Calculated properties

[r²SCAN] CuAl0.125Ga0.875S2 (space group I-42d), random alloy: average volume per atom = 18.6 Å³ per atom
[HSE] BaCoTeO6 (space group C2, no. 5), (0 0 1) surface, half a plane of Ba termination above 3 O, from the bulk band edges: conduction band minimum below the vacuum level = 1.61 eV
[HSE] ordered AgAlTe1.5S0.5 (space group C2, no. 5), F-for-S substitution (FS): charge-state transition level (-/+) referenced to the VBM = 1.26 eV, charge-state transition level (-/+) under the CBM = 0.90 eV
[HSE] MgTiN2 (space group I41/amd, no. 141), (1 0 1) surface, MgN termination above TiN, from the bulk band edges: conduction band minimum below the vacuum level = 3.25 eV